DFT results

crystal, space group, case, theory, result
(111) Au1 Li1 Mg1 Sn1 surface, F-43m, -, r²SCAN+rVV10, surface energy 0.73 J/m²
O5 Sc2 Sr2, C2/m, -, G0W0@HSE06, least direct gap by G0W0 from HSE06 6.30 eV; excess of the least direct gap over the band gap by G0W0 from HSE06 0.02 eV
Lu4Hf3O12, P-1, -, HSE06 hybrid DFT, calculated band gap 6.14 eV
Hf5 Os4 Ta1, P4/mmm, -, the RPA on formation and cohesion (on r²SCAN's orbitals), cohesive energy by the RPA 7.99 eV per atom; formation energy by the RPA -0.542 eV per atom
Zr2Fe3Si, P63/mmc, (10-10) surface, r2SCAN meta-GGA, work function 3.87 eV
half-Heusler lithium zinc phosphide, -, -, r2SCAN meta-GGA, shear modulus 41 GPa; Young's modulus 104 GPa
In5 Te1, Cm, -, r²SCAN+rVV10, net moment 0.00 μB per atom
SrPd2As2, I4/mmm, -, r2SCAN meta-GGA, bulk modulus 90 GPa